According to PBEsol ΔSCF on r2SCAN+rVV10 geometries, an O atom (bonded to C; one of 3 alike) of intact adsorbed Mo(CO)6 on clean Mo(110) (coverage 0.89 per nm²) (remark: not checked against measurements; partly dissociated, with a bond stretched by over 18%; a charge-transfer final state, so the main line may lie higher) has a core-level shift (CLS) of O 1s, after addition of the surface's pre-adsorption work function, with respect to O bound to C in the free hexacarbonylmolybdenum(0) molecule of -2.42 eV. According to r2SCAN, N dopant at an Si lattice site, 1/2⟨110⟩{001} Lomer edge dislocation, in Si (space group Fd-3m) (Burgers vector 1/2⟨110⟩, line along ⟨110⟩, glide plane (001), core structure: 5/7 ring, one defect per 15.4 Å of line) (remark: this method missed its lab check; the crystal between the cell's cores is strongly sheared) has a defect–dislocation binding energy at midgap E_F, q = +1 at the core and q = 0 in the bulk, positive for attraction of 2.24 eV and a segregation energy to the dislocation for charge state +1, sign chosen so that positive means attraction of 2.49 eV. According to rev-vdW-DF2, BBB* → B2* + B* on Ru(0001) (remark: not checked against measurements) has a reaction energy for separately adsorbed reactants and products of 0.38 eV. According to PBE0-D3(BJ) on r2SCAN+rVV10 geometries, one H2 molecule in porous organosilicate glass (SiCOH) with two methyl groups to three Si (modelled as Si27C18O45H54) (at one cell's lowest site, centred 2.7 Å from the nearest atom of the undisturbed glass, closest contact H to H 2.56 Å) (remark: not checked against measurements; the glass is a bond-switching model) has an insertion energy (from the gas phase, negative when bound) of -0.11 eV. At the r2SCAN level, NiSi (space group Pnma) (MnP-type structure, axes b < a < c, in tension along [010], other stresses relaxed) shows a length of the most stretched Si–Si bond at 18.1% tensile strain of 2.847 Å, a length of the most stretched Si–Si bond at 18.8% tensile strain of 2.850 Å and a length of the most stretched Si–Si bond at 20% tensile strain of 2.850 Å. According to PW6B95-D3(BJ)//ωB97X-D3(BJ), the reactant complex of the gas-phase abstraction Pt(CH3)2(cod) + Cl → Pt(CH2)(CH3)(cod) + HCl (doublet; cod: 1,5-cyclooctadiene) (remark: not checked against measurements) has an enthalpy relative to the separated reactants at 298 K of -140.1 kJ mol⁻¹. At the LAK ΔSCF on r2SCAN geometries level, an O atom (neighbours In at 2.08 Å (which has 5 O), In at 2.14 Å (6 O), In at 2.18 Å (6 O)) in amorphous In-Ga oxide (In:Ga = 1:1) (defect-free, quenched sample 1) (remark: not checked against measurements; a learned potential made the glass) shows an oxygen 1s core-level binding energy minus its mean value in the film without defects of -0.89 eV. At the r2SCAN+rVV10 level, the band of the twist of NH2 bonded to Mo and Si (mixed with the wag of NH2 bonded to Mo and Si; one mode per cell) at the reacting site after the step Mo(CO)6 → Mo(CO)5* + CO on β-Si3N4(0001) (NH2: 6.0 nm⁻², NH: 6.0 nm⁻²) (1.5 nm² cell) (remark: not checked against measurements; the product may have lower forms) shows an integrated IR absorption intensity per cell, polarised along the surface normal of 30 km/mol. At the RPBE//rev-vdW-DF2 level, an adlayer of atomic Al on Al-terminated RuAl(100) (1.07 nm² cell) (remark: not checked against measurements; at best metastable in rev-vdW-DF2) shows a mean energy of formation per adsorbate from Al(s) at 14.9 per nm² of 0.05 eV and a mean energy of formation per adsorbate from Al(s) at 16.7 per nm² of 0.13 eV. According to r2SCAN, an O atom (neighbours Ga at 1.85 Å (which has 4 O), In at 2.12 Å (5 O), In at 2.15 Å (5 O); 3.6 Å from the defect) at an O vacancy (charge 0; the missing O was bonded to 3 In and 1 Ga; nearest metals Ga at 1.4 Å, In at 1.9 Å, In at 2.2 Å, In at 2.6 Å and Ga at 3.4 Å) in a-InGaZnO4 (remark: such values missed their lab check; a learned potential made the glass) has an electric quadrupole coupling constant C_Q of the O-17 nucleus of 4.52 MHz and a η_Q of 0.41. According to optB88-vdW//rev-vdW-DF2, an adlayer of Me-amd on Ru/Si-terminated CsCl-type RuSi(110) (1.7 nm² cell, Me-amd: N,N'-dimethylacetamidinate) (remark: not checked against measurements; a forced packing, past saturation) has a Ē_f per adsorbate (θ = 4.1 nm⁻², zero of energy: CH4(g), NH3(g), H2(g)) of 3.69 eV and a Ē_f per adsorbate (θ = 4.7 nm⁻², zero of energy: CH4(g), NH3(g), H2(g)) of 4.46 eV. At the HISS level, V_O with 2 added H near the a-Al2O3/a-InGaZnO4 interface (0.6 Å into the amorphous Al2O3 from interface 1) (remark: one site in one model; a lower structure may be missing; not checked against measurements) shows an energy released on binding 2 free H atoms at constant charge +2 of 4.41 eV and an E_b relative to 2 free H atoms (positive if bound), E_F at the CBM of a-InGaZnO4 of 4.41 eV. At the r2SCAN level, a C_Si-H_i pair in 4H-CSi (on the hexagonal site of Si, net spin 0 μB at charge +1 and 1 μB at charge 0, in a metastable form at charge +1) shows a ΔQ in the one-dimensional configuration coordinate diagram (+1/0) of 0.57 amu^½ Å and a largest atom displacement on changing charge state, +1/0 of 0.05 Å. According to DD-RSH-CAM, the H_i defect in B4C (space group Cm) has a shortest H–B bond length, q = +1 of 1.24 Å and a shortest H–B bond length, q = -1 of 1.15 Å. According to ωB97X-D3(BJ), gaseous Zr(OEt)2⁺ (doublet, cation of: diethoxozirconium) has a Zr–O distance (center to ligand) of 1.846 Å and a bond angle ∠(O–Zr–O) of 113 deg. At the B3LYP-D4/C-PCM level, the first intermediate in the aqueous cleavage of the Si-H bond of Si(OH)3-H by F⁻ (3 further explicit waters, etchant at 1 mol/L, associative path; at this point: adduct) shows a Si–H distance to the leaving group of 1.487 Å, a silicon–fluorine distance in the new bond of 1.776 Å and a ∠(new ligand–central atom–leaving group) of 88 deg.